Computed values

According to Hartree-Fock, Tl3Sb2AsTe6 in C2/m (remark: doubtful: it includes the strain energy of another functional's geometry) has an energy of mixing from TlAsTe2 and TlSbTe2 in the R-3m structure of 4.874 meV/atom.